First-principles data

bismuth oxide (space group #154) by DFT (r2SCAN) -> calculated minimum direct band gap 3.16 eV [observed: Bi2O3 (β, tetragonal, P-421c): band gap 2.58 eV]
Y3ScO6 (space group R-3) by hybrid DFT (HSE06) -> calculated minimum direct band gap 6.22 eV, calculated band gap including spin-orbit coupling 6.20 eV
Ca2Si (space group P-62m) by hybrid DFT (HSE06) -> calculated minimum direct band gap 0.38 eV [observed: Ca2Si (Pnma): band gap 0.9 eV (298 K, from conductivity slope or optical absorption edge, not stated which)]
Cu3NiO5 (space group P-1) by r2SCAN+U -> calculated minimum direct band gap 0.11 eV
Be1 F6 Pb1 (space group #11) by hybrid DFT (HSE06) -> calculated minimum direct band gap 4.37 eV
Bi1 La1 O4 Zn1 (space group #14), spin-restricted by r2SCAN+rVV10 -> calculated minimum direct band gap 3.39 eV
F1 Ir1 S1 (space group #76) by r2SCAN+rVV10 -> calculated minimum direct band gap 1.13 eV
Fe1 O5 Sc1 Ta1 (space group #9) by r2SCAN+U -> calculated minimum direct band gap 1.79 eV